Calculated properties

- Fr2CuCrSe4 in Fddd: r2SCAN+rVV10 states at the Fermi level 0.56 per eV per atom
- triclinic AuGeF6 in P-1, triclinic: r2SCAN+rVV10 nearest neighbours (Ge–F) 1.75 Å, nearest neighbours (Au–F) 2.12 Å
- cubic UScBa2O6 in Fm-3m, cubic: r2SCAN+U volume 15 Å³ per atom
- orthorhombic Sn4CuFeSr2 in Amm2, orthorhombic: r²SCAN formation energy -0.4 eV per atom
- monoclinic C4H6N6O3 in C2/c, monoclinic: r2SCAN+rVV10 elastic constant (C44) 10.5 GPa, elastic constant (C55) 6.7 GPa, elastic constant (C66) 20.0 GPa, elastic constant (C15) 0.5 GPa, elastic constant (C25) 4.2 GPa, elastic constant (C35) -2.8 GPa
- cubic Al7Ni3 in Im-3m, cubic: r²SCAN absorption of a small sphere in water (400 to 700 nm) 10 μm²/μm³, absorption of a small sphere in water (700 to 1350 nm) 5.5 μm²/μm³
- hexagonal YTbH2I4 in P-6m2, hexagonal: r2SCAN+rVV10 electron density of states mass 4.0 m_e, effective density of conduction states at 300 K 2e+20 per cm³, distance to the next conduction band 0.34 eV, hole mass 1.1 m_e, hole density of states mass 1.8 m_e, effective density of valence states at 300 K 6e+19 per cm³
- rhombohedral CdThAsN in R-3m, rhombohedral: r2SCAN shifted to the HSE06 gap refractive index at 589 nm (across c) 3.55, refractive index at 589 nm (along c) 3.90